Computed values

(010)-oriented Fe6Co5Ni surface (Cmmm), 5.9 Å slab
functional: EAM (force field)
surface energy: 1.74 J/m2

SnGeBi4Te8 (C2/m)
functional: rev-vdW-DF2
V/N: 33.3 A^3/atom